Task: estimate the HSE06-D3(BJ)//r2SCAN+rVV10 result for the reaction O-H* + HfCl4 → O-HfCl3* + HCl (first ligand exchange) on Si(111), with one OH on each top Si atom (surface supercell of 1.15 nm²) (remark: r2SCAN+rVV10 missed its lab check on barriers; the saddle covers only part of the step).
Answer: activation barrier relative to the adsorbed state 0.26 eV, saddle-point energy relative to the separated reactants -0.91 eV, reverse barrier height with respect to an intermediate 0.36 eV and overall reaction barrier, maximum energy rise from any state to a subsequent state, including product desorption 0.26 eV

Task: estimate the PBEsol on HSE06 geometries result for a Cu_Si center in low quartz (silicon(IV) oxide) (charge +1, spin 2, about C2 symmetry, nucleus: O with 1 Si at 1.65 Å and 1 Cu at 1.74 Å, 1.74 Å from the atom with the most spin, mean of 2 alike) (remark: a lower, rearranged state exists).
Answer: a_iso(¹⁷O) -8.87 MHz, anisotropic part b of the ¹⁷O hyperfine interaction (A∥ = a_iso + 2b) -4.64 MHz, CQ(¹⁷O) 1.97 MHz and spin-up minus spin-down electron count in the atom's Voronoi cell 0.444 electrons

Task: estimate the HISS result for an O vacancy near the interface of SiO2 on Si(001) (model 3) (2.7 Å into the amorphous SiO2 from interface 1, at a site bonded to 2 Si) (remark: one site in one model; one charge is only metastable; the same calculation in HSE06 missed its lab check).
Answer: (+1/0) charge transition level above the Si VBM -3.16 eV

Task: estimate the HSE06 result for a vacancy of In next to a vacancy of O in bixbyite In2O3 (Ia-3) (charge 0, spin 1/2, on the In site with 6 O at a mean 2.19 Å, about C1 symmetry, nucleus: O with 4 In at 2.18 to 2.24 Å, 2.66 Å from the atom with the most spin) (remark: this charge is never the stable one).
Answer: ¹⁷O HFC principal value Aii (lowest in magnitude) -1.11 MHz, ¹⁷O principal hyperfine coupling constant (middle by magnitude) -1.49 MHz, ¹⁷O principal hyperfine coupling constant (largest in magnitude) -33.6 MHz and A_iso^core(¹⁷O) 9.01 MHz

Q: What does DD-RSH-CAM give for a Zr_Cd center in zincblende cadmium monosulfide?
A: The shortest Zr–S separation, defect charge +2 is 2.42 Å, the displacement of Zr from the lattice site in charge state +2 is 0.04 Å, the shortest Zr–S separation, defect charge +1 is 2.50 Å and the displacement of Zr from the lattice site in charge state +1 is 0.04 Å.

Q: What does rev-vdW-DF2 give for the reaction cyclo[C(CH2CH3)CH2CH2CHCH]* → EtCpH* + H* on Mo(110) (EtCpH: 1-ethylcyclopentadiene) (remark: this method missed its lab check)?
A: The activation energy (Ea) relative to the adsorbed reactant state is 0.19 eV.

Task: estimate the r2SCAN+rVV10 result for one H2O molecule in C96H54 model of a-C:H at 36 at% H (at the bottleneck of one cell, ring of 28 C atoms, centered 1.41 Å from the nearest atom of the unperturbed glass, shortest H–C distance 1.91 Å) (remark: the glass is a bond-switching model; for the intact gas, which may also react with the glass).
Answer: hop distance over the barrier 8.4 Å, max. net displacement of a matrix atom in the diffusion jump 0.1 Å, Em of that single hop from its higher-energy site (coarser settings) 1.21 eV and hopping barrier for that one jump from its deeper minimum, using coarser settings 1.42 eV

Q: What does HSE06 give for interstitial H near the interface of HfO2/SiO2 on Si(110) (1.7 Å into the amorphous HfO2 from interface 3, the second interface of SiO2 with HfO2, bonded to 1 O at charge +1, bonded to 2 Hf at charge -1) (remark: one site in one model; this method missed its lab check)?
A: The effective electron correlation energy, U_eff, of the defect in charge state 0 is -4.24 eV.

Q: What does PBE0-D3(BJ) on r2SCAN+rVV10 geometries give for the reaction Al-O + NH3 → Al-NH2 + H-O of one molecule with one Al-O bond in amorphous HfAl2O5 (at one 1.79 Å bond picked as typical, with the attacked Al bonded to 4 O, and the leaving O to 1 Al and 2 Hf at angles of 120° and 128° to the bond) (remark: a learned potential made the glass; the attacked bond doesn't fully break; a higher saddle may lie on the way)?
A: The calculated E_LUMO − E_HOMO at Γ for the TS cell is 6.14 eV.

Task: estimate the r2SCAN ΔSCF on r2SCAN+rVV10 geometries result for a Br atom (in Br3Hf; bonded to Hf) of reacted HfBr4 (split into Br3Hf (on Hf and O) and Br (on Hf)) on hydroxylated m-HfO2(-111) with terminal and bridging OH coverages of 2.3 and 2.3 nm⁻² (surface concentration Γ = 0.76 nm⁻²) (remark: its lab check passed, but had no case like this; other products may be lower).
Answer: Br 3d5/2 XPS binding energy referred to the vacuum level of the surface before adsorption and calibrated to a single measured peak 74.01 eV

Task: estimate the RPBE//r2SCAN+rVV10 result for the etch step F2(g) → F (near the surface, with no covalent bond to it) + F (on 1 B) (F2 breaking its F-F bond) on monolayer h-BN (in-plane cell area of 1.35 nm²) (remark: not checked against measurements; a spin crossing wasn't calculated).
Answer: activation barrier relative to the adsorbed reactants 0.26 eV, relative TS energy (separated reactants = 0) 0.14 eV and overall Ea (max. rise from any state to a later state) 0.26 eV

Q: What does transition-state theory on ωB97M(2)//PBE0-D3(BJ) with Lindemann falloff give for the gas-phase reaction AlH(CH3)Cl → Al(CH3) + HCl (remark: the same calculation in ωB97M-V missed its lab check on main-group rates)?
A: The log10 of the rate coefficient in s⁻¹ at 300 °C with N2 as bath gas at 100 Pa is -14.6.

Task: estimate the PBEsol ΔSCF on r2SCAN+rVV10 geometries result for a C atom (bonded to 3 H and N; one of 3 alike) of intact adsorbed NMe3 on CoSi2(111) without adsorbates, its outer trilayer consisting of one Co plane between two Si planes (surface concentration Γ = 0.91 nm⁻²) (remark: not checked against measurements).
Answer: core-level C 1s binding-energy shift (relative to C bonded to 3 H and N in gaseous NMe3, after adding the adsorbate-free surface's work function) -0.30 eV

Task: estimate the r2SCAN ΔSCF result for a Ga atom (neighbours O at 1.79, 1.79, 1.85 and 1.93 Å; nearest metal Zn at 2.84 Å) in In-Ga-Zn oxide (amorphous, 1:3:6 metal atomic ratio) (defect-free quenched configuration #2) (remark: not checked against measurements; a learned potential made the glass).
Answer: Ga 2p XPS binding energy shift vs. the mean over Ga atoms in the defect-free film 0.04 eV

Task: estimate the ωB97M-V//ωB97X-D3(BJ) result for the reactant complex of the gas-phase reaction Mo(CO)5 + Si(NH2)(OSiH3)3 → MoH(NHSi(OSiH3)3)(CO)5 (singlet; second reactant: a molecular model of an amino group on oxide; surface modeled: silicon oxynitride) (remark: not checked against measurements).
Answer: ΔH(298 K) relative to separated reactants -115.2 kJ/mol

Task: estimate the HSE06 on r2SCAN+rVV10 geometries result for 2H-WS2 (P63/mmc) with Nb on 12.5% of the W sites (2.3×10²¹ cm⁻³) (bulk layered crystal, periodic array of neutral dopants, at the undoped r2SCAN+rVV10 lattice, no spin-orbit coupling) (remark: not checked against measurements).
Answer: penetration of the Fermi level into the valence band of the impurity-free host with as many holes in a uniform negative background 0.773 eV